DFT results

Within LAK on r2SCAN geometries, a Ga atom (bonded to 4 O and 1 H; to 4 O without the defect; 2.07 Å from the defect) at interstitial H (charge -1; as H on metal; nearest metals Ga at 1.6 Å, Ga at 2.1 Å, Zn at 3.3 Å, In at 3.3 Å and Ga at 3.3 Å) in amorphous-phase InGaZnO4 (remark: such values missed their lab check; a learned potential made the glass; usually not the lowest form at this charge) is found to have a C_Q(⁷¹Ga) of 19.8 MHz.
A Ga atom (bonded to 4 O; 2.91 Å from the defect) at interstitial H (charge -1; as a hydroxyl; nearest metals Zn at 2.4 Å, Ga at 2.4 Å, Zn at 2.6 Å, Ga at 2.9 Å and Zn at 3.2 Å) in amorphous In-Ga-Zn oxide (In:Ga:Zn = 1:3:6) was studied in r²SCAN (remark: such values missed their lab check; a learned potential made the glass; it may ionize in a larger cell; metals trap two of the electrons, and in HSE06 such forms are almost never as stable as charge +1), where its C_Q(⁷¹Ga) equals 10.9 MHz and its asymmetry parameter η of the electric field gradient tensor equals 0.43.
Within r²SCAN, a Ga atom (bonded to 4 O; 3.12 Å from the defect) at an O vacancy holding one H (charge +1; as H on metal; the missing O was bonded to 3 Ga; nearest metals Ga at 1.7 Å, Ga at 2.0 Å, Ga at 2.0 Å, Ga at 2.9 Å and Ga at 3.1 Å) in amorphous-phase Ga2O3 (remark: such values missed their lab check; a learned potential made the glass) is found to have a C_Q(⁷¹Ga) of 22.0 MHz and an asymmetry parameter η of the electric field gradient tensor of 0.49.
A Ga atom (bonded to 5 O at 1.84 to 2.18 Å) in amorphous indium-gallium oxide (1:1 In:Ga) (pristine, quenched model 1) was studied in LAK on r2SCAN geometries (remark: such values missed their lab check; a learned potential made the glass), where its C_Q(⁷¹Ga) equals -15.5 MHz.
A Ga atom (bonded to 4 O; 3.71 Å from the defect) at an O vacancy (charge +2; the missing O was bonded to 2 In and 2 Zn; nearest metals In at 2.2 Å, Zn at 2.2 Å, Zn at 2.2 Å, In at 2.3 Å and Zn at 3.6 Å) in amorphous oxide with a metal composition of In:Ga:Zn = 5:1:6 was studied in LAK on r2SCAN geometries (remark: such values missed their lab check; a learned potential made the glass; includes a lasting rearrangement of the glass), where its C_Q(⁷¹Ga) equals 34.0 MHz.
Within HSE06 on r2SCAN geometries, a Ga atom (bonded to 4 O at 1.83 to 1.88 Å) (the lower in coupling of 2 such) in amorphous oxide with a metal composition of In:Ga:Zn = 2:2:1 (pristine, quenched model 1) (remark: such values missed their lab check; a learned potential made the glass) is found to have a C_Q(⁷¹Ga) of -18.9 MHz.
Within r²SCAN, a Ga atom (bonded to 5 O; 2.39 Å from the defect) at interstitial H (charge -1; as a hydroxyl; nearest metals Ga at 2.4 Å, Zn at 2.5 Å, In at 3.1 Å, Ga at 3.4 Å and Zn at 3.7 Å) in amorphous oxide with a metal composition of In:Ga:Zn = 1:3:2 (remark: such values missed their lab check; a learned potential made the glass; it may ionize in a larger cell; metals trap two of the electrons, and in HSE06 such forms are almost never as stable as charge +1) is found to have a C_Q(⁷¹Ga) of 17.6 MHz and an asymmetry parameter η of the electric field gradient tensor of 0.85.
Within HSE06 on r2SCAN geometries, a Ga atom (bonded to 4 O; 2.30 Å from the defect) at an O vacancy holding two H (charge +2; as one H on metal and a hydroxyl; the missing O was bonded to 2 In and 2 Zn; nearest metals Zn at 1.8 Å, In at 2.1 Å, In at 2.4 Å, Zn at 3.0 Å and Ga at 3.4 Å) in amorphous oxide with a metal composition of In:Ga:Zn = 1:1:2 (remark: such values missed their lab check; a learned potential made the glass) is found to have a C_Q(⁷¹Ga) of 11.0 MHz.
Within r²SCAN, a Ga atom (bonded to 4 O; 2.83 Å from the defect) at interstitial H (charge -1; as a hydroxyl; nearest metals Zn at 2.6 Å, In at 2.6 Å, In at 2.7 Å, Ga at 2.8 Å and Ga at 3.1 Å) in amorphous oxide with a metal composition of In:Ga:Zn = 4:2:3 (remark: such values missed their lab check; a learned potential made the glass; it may ionize in a larger cell; metals trap two of the electrons, and in HSE06 such forms are almost never as stable as charge +1) is found to have a C_Q(⁷¹Ga) of 12.9 MHz and an asymmetry parameter η of the electric field gradient tensor of 0.26.
A Ga atom (bonded to 5 O; 3.24 Å from the defect) at interstitial H (charge -1; as H on metal; nearest metals Ga at 1.6 Å, Ga at 2.6 Å, Ga at 3.1 Å, Ga at 3.2 Å and Ga at 3.3 Å) in amorphous In-Ga oxide (In:Ga = 1:5) was studied in LAK on r2SCAN geometries (remark: such values missed their lab check; a learned potential made the glass; usually not the lowest form at this charge), where its C_Q(⁷¹Ga) equals 24.9 MHz.
Within r²SCAN, a Ga atom (bonded to 5 O; 3.88 Å from the defect) at an O vacancy holding two H (charge 0; as two H on metals; the missing O was bonded to 4 In; nearest metals In at 2.1 Å, In at 2.2 Å, In at 2.6 Å, In at 2.6 Å and In at 3.5 Å) in amorphous In-Ga oxide (In:Ga = 2:1) (remark: such values missed their lab check; a learned potential made the glass) is found to have a C_Q(⁷¹Ga) of 6.4 MHz and an asymmetry parameter η of the electric field gradient tensor of 0.22.
A Ga atom (bonded to 4 O; 3.26 Å from the defect) at interstitial H (charge -1; as H on metal; nearest metals In at 1.9 Å, In at 1.9 Å, Ga at 2.7 Å, Ga at 2.8 Å and Ga at 3.3 Å) in amorphous indium-gallium oxide (1:2 In:Ga) was studied in LAK on r2SCAN geometries (remark: such values missed their lab check; a learned potential made the glass; usually not the lowest form at this charge), where its C_Q(⁷¹Ga) equals -14.7 MHz.
A Ga atom (bonded to 4 O; 3.21 Å from the defect) at interstitial H (charge -1; as H on metal; nearest metals Ga at 1.5 Å, Ga at 3.0 Å, In at 3.0 Å, Ga at 3.1 Å and Ga at 3.2 Å) in amorphous indium-gallium oxide (3:1 In:Ga) was studied in r²SCAN (remark: such values missed their lab check; a learned potential made the glass; usually not the lowest form at this charge), where its C_Q(⁷¹Ga) equals 19.0 MHz and its asymmetry parameter η of the electric field gradient tensor equals 0.64.
A Ga atom (bonded to 4 O at 1.80 to 1.88 Å) in amorphous oxide with a metal composition of In:Ga:Zn = 1:4:1 (pristine, quenched model 1) was studied in r²SCAN (remark: such values missed their lab check; a learned potential made the glass), where its C_Q(⁷¹Ga) equals -17.6 MHz and its asymmetry parameter η of the electric field gradient tensor equals 0.58.
Within r²SCAN, a Ga atom (bonded to 4 O; 3.67 Å from the defect) at an O vacancy (charge 0; the missing O was bonded to 3 Ga; nearest metals Ga at 1.5 Å, Ga at 1.6 Å, Ga at 2.2 Å, Ga at 3.4 Å and Ga at 3.7 Å) in amorphous gallium-zinc oxide (5:1 Ga:Zn) (remark: such values missed their lab check; a learned potential made the glass) is found to have a C_Q(⁷¹Ga) of -17.5 MHz and an asymmetry parameter η of the electric field gradient tensor of 0.62.
Within r²SCAN, a Ga atom (bonded to 5 O; 3.01 Å from the defect) at interstitial H (charge +1; as a hydroxyl; nearest metals In at 2.5 Å, Ga at 2.5 Å, In at 2.6 Å, Ga at 3.0 Å and Ga at 3.0 Å) in amorphous oxide with a metal composition of In:Ga:Zn = 1:2:1 (remark: such values missed their lab check; a learned potential made the glass; includes a lasting rearrangement of the glass) is found to have a C_Q(⁷¹Ga) of 9.4 MHz and an asymmetry parameter η of the electric field gradient tensor of 0.48.